Simulation summary

ωB97X-D3(BJ) gives the gas-phase protolysis Ir(acac)(cod) + CH3OH → Ir(CH3O)(cod) + Hacac (Hacac: acetylacetone (enol), acac: acetylacetonate, cod: 1,5-cyclooctadiene) a reacting Ir-O bond length in reactant 1 of 2.06 angstrom, a Mayer bond order of the reacting Ir-O bond in the first reactant of 0.87, a Hirshfeld partial charge on the Ir atom of the first reactant of 0.20 e, a r(H-O) for the reacting bond of reactant 2 of 0.96 angstrom and a second-reactant Mayer bond order for the H–O bond that undergoes reaction of 0.98.

ωB97X-D3(BJ) gives gaseous Ir(OAc)3 (name: tris(acetato)iridium) a central atom–ligand distance d(Ir–O) of 2.071 angstrom, a minimum bond angle θ(O–Ir–O) of 63 degrees and a widest angle at iridium between two Ir–O bonds of 166 degrees.

PBE0-D3(BJ) gives gaseous Ir(hfac)(cod) (cod: 1,5-cyclooctadiene, hfac: hexafluoroacetylacetonato) an Ir-O bond distance, center to ligand of 2.050 angstrom, a min. d(Ir-C) (central atom–ligand) of 2.086 angstrom, a maximum Ir-C distance between the central atom and its ligands of 2.098 angstrom, a q$_{IAO}$ of the central Ir of 0.71 e and a net atomic charge of the central iridium atom by Bader partitioning of 0.75 e.

ωB97X-D3(BJ) predicts that an intermediate of the gas-phase protolysis Ir(acac)(cod) + HI → Ir(cod)I + Hacac (singlet, whose only reacting bonds are the old Ir-O and the new Ir-I, off the path; Hacac: acetylacetone (enol), acac: acetylacetonate, cod: 1,5-cyclooctadiene) has an Ir–O distance (bond broken in the reaction) of 2.06 angstrom, a Mayer bond order of the reaction's scissile Ir–O bond of 0.79, a H–I distance (bond broken in the reaction) of 2.86 angstrom, a Mayer bond order of the reaction's scissile H–I bond of 0.04, an Ir-I internuclear distance for the bond formed in going from reactants to products of 2.64 angstrom and a Mayer bond order of the Ir–I bond formed in the reaction of 0.81.